First-principles data

crystal & space group & case & theory & result \\
\hline
trigonal MoO6Sc2 & P321 & temperature: 300 & HSE06 & HSE06 lattice thermal conductivity κ_lat in the c direction at 300 K from the phonon Boltzmann equation 2.86 W/m-K \\
rhombohedral Se8Sn4Tl & R-3m & - & r²SCAN+rVV10 & elastic shear modulus 13 GPa; elastic modulus 32 GPa \\
orthorhombic GeO16Sn7 & Immm & - & perturbation theory (r²SCAN) & high-frequency dielectric constant used as input to AMSET 4.1 \\
tetragonal Ag4GeO4 & P4_2/n & - & r²SCAN & magnetization M 0.00 μB/atom \\